First-principles data

Q: What does RPBE//r2SCAN+rVV10 give for the etch reaction Ir(s) + HCOOH(g) → Ir(HCOO)(g) + 0.5 H2(g) of solid Ir (Fm-3m) (remark: only r2SCAN+rVV10 has a lab check's verdict; another spin state is close in energy)?
A: The overall reaction energy, normalised to the number of atoms removed is 6.01 eV.

Task: estimate the rev-vdW-DF2 result for subsurface interstitial N under the W(110) surface (1.8 N atoms/nm², most stable site 2.15 to 4.3 Å deep).
Answer: height h of N above the top atoms of the bare surface -3.25 Å, shortest N–W distance 1.95 Å and AIM atomic charge q_N -1.54 e

Task: estimate the RPBE//rev-vdW-DF2 result for the reaction OH* → H* + O* on Al-terminated RuAl(100) precovered with 20.5 O per nm² (lateral cell area: 1.07 nm²) (remark: the layer has a lower arrangement that the search missed; the barrier may be too high, as the path starts above the reactants' lowest state; the saddle has no imaginary mode on a rigid slab; the surface itself rearranges; may include a further rebuilding of the surface).
Answer: ΔEa,app (covered − clean), with gas-phase reference states 0.97 eV

Q: What does ωB97X-D3(BJ) give for gaseous Mo(CF3)F5⁺ (doublet, rearranged, cation of: pentafluoro(trifluoromethyl)molybdenum)?
A: The zero-point vibrational energy (ZPVE) is 0.749 eV.

Q: What does HSE06 give for Ge-doped tetragonal Hf0.25Zr0.75O2 (P42/nmc) with 6.25% of the cation sites substituted (relaxed lattice parameters and positions (zero stress), one Zr23Hf7Ge2O64 SQS, no configurational averaging) (remark: not checked against measurements)?
A: The calculated band gap (counting any defect levels) is 5.90 eV.

Q: What does r2SCAN + T-matrix and Boltzmann transport give for the Pt_Ga defect in alpha-GaN (charge q = 0, 2S = 3, n_def = 1×10²⁰ cm⁻³) (remark: this method missed its lab check; leaves out scattering by the defect's spin or reorientation)?
A: The mean phonon scattering rate at 1 THz due solely to defect-induced IFC changes is 0.044 ns⁻¹, the mean phonon scattering rate at 1.5 THz due solely to defect-induced IFC changes is 0.27 ns⁻¹, the mean phonon scattering rate at 2 THz due solely to defect-induced IFC changes is 1.2 ns⁻¹, the mean phonon scattering rate at 3 THz due solely to defect-induced IFC changes is 54 ns⁻¹, the mean phonon scattering rate at 4 THz due solely to defect-induced IFC changes is 67 ns⁻¹ and the mean phonon scattering rate at 6 THz due solely to defect-induced IFC changes is 47 ns⁻¹.

Q: What does LAK ΔSCF on r2SCAN geometries give for a Zn atom (neighbours O at 1.90, 1.98 and 2.06 Å; H at 1.62 Å; nearest metal Zn at 2.77 Å; 1.62 Å from the defect) at an O vacancy holding two H (charge 0; as two H on metals; the missing O was bonded to 2 In and 2 Zn; nearest metals In at 1.9 Å, In at 2.2 Å, Zn at 2.3 Å, Zn at 2.3 Å and Ga at 3.4 Å) in amorphous InGaZnO4 of low density (5.24 g/cm³) (remark: not checked against measurements; a learned potential made the glass)?
A: The core-electron binding energy shift ΔCEBE of Zn 2p from the Zn mean in the defect-free film is -0.12 eV.

Q: What does r2SCAN+rVV10 give for a slab model of the antipolar orthorhombic Pbca ZrO2 (010) surface (free-standing, 6 cation layers) (Miller indices referred to a 10.1 × 5.3 × 5.1 Å cell, under +3% biaxial strain, clean surfaces) (remark: not checked against measurements; it may have no barrier to the lower form; only metastable; the k-mesh can miss a band edge)?
A: The electron affinity from the bulk CBM, averaged over both surfaces is 4.08 eV.

Task: estimate the HSE06+D3(BJ)//r2SCAN+rVV10 result for a 4-atom Ni cluster on α-cristobalite SiO2(101) with 4.9 F per nm² (lowest form found, unreacted with the surface) (remark: the same calculation in r2SCAN+rVV10 missed its lab check; an atom lies within the surface; includes the cost of raising sunken adatoms to the surface; the program warned about an electronic state).
Answer: cluster binding energy per atom vs. separated adatoms on the surface (positive = bound) 1.46 eV

Task: estimate the optB88-vdW//rev-vdW-DF2 result for RhI* dissociation to Rh* and I* on the Rh(111) surface (remark: this method puts whole depositions too far uphill).
Answer: reaction energy for separately adsorbed reactants and products 0.03 eV

Q: What does r2SCAN give for interstitial H near the interface of SiO2 on the polar faces of 4H-SiC (4.7 Å into the 4H-SiC from interface 2, the C face, (000-1), of 4H-SiC against SiO2, bonded to 1 C + 1 Si at charge +1, bonded to 3 Si at charge -1) (remark: one site in one model; a metastable level in HSE06; the same calculation in HSE06 missed its lab check)?
A: The thermodynamic charge-state transition energy (+1/0) measured from the valence band top of 4H-SiC is 1.84 eV and the thermodynamic charge-state transition energy (0/-1) measured from the valence band top of 4H-SiC is 0.92 eV.

Q: What does HSE06 give for O_i in a-In-Ga-Zn-O (In:Ga:Zn = 1:1:2) (site whose q = 0 optimized structure is a peroxide, cation distances 1.96 Å (Zn) and 2.16 Å (In) for one O, 2.00 and 2.25 Å (both Zn) for the other) (remark: a learned potential made the glass; not checked against measurements, and a related check on crystals missed; the RPA puts such levels lower in energy; one site in one model)?
A: The (0/−2) thermodynamic transition level below the conduction band edge is 0.83 eV.